Compound	Space group	System	Theory	Remark	Result
(110) surface of tungsten carrying 3.5 F per nm² on the terrace	-	etch step *WF4 + *F → WF5(g) (the W is an adatom, and takes F from the terrace), 1.13 nm² cell	transition-state theory on r²SCAN+rVV10	not checked against measurements; the products lie above the transition state; the reference surface isn't in its lowest form; the surface rearranged as it relaxed	log10 of the rate constant of the barrier-crossing step at 25 °C, with k in s⁻¹ -3.3; log10 of the rate constant of the barrier-crossing step at 250 °C, with k in s⁻¹ 3.2; log10 of the rate constant of the barrier-crossing step at 600 °C, with k in s⁻¹ 6.6
MoSi₂	I4/mmm, tetragonal	freestanding 1.17 nm (001) film, 9 atomic layers, both faces Si-terminated and cut 1.29 Å above the next Mo layer, with 9.7 F atoms/nm² adsorbed in an ordered layer on the top face, 300 K, current along [010], by projection on atomic spheres	r2SCAN meta-GGA	-	fraction of the ballistic conductance carried by layer 6 from the top (Si) 0.9 %; fraction of the ballistic conductance carried by layer 7 from the top (Si) 0.7 %; fraction of the ballistic conductance carried by layer 8 from the top (Mo) 25.7 %; fraction of the ballistic conductance carried by layer 9 from the top (Si) 8.3 %